Simulation summary

We ran DFT-PBEsol on Se-site As (As_Se) in cesium calcium selenide Cs₂CaSe₂ in C2/c, no. 15 (1 out of 12) (remark: doubtful: two programs disagree under PBEsol) and found that its highest spin moment of any atom is 0.522 μ_B.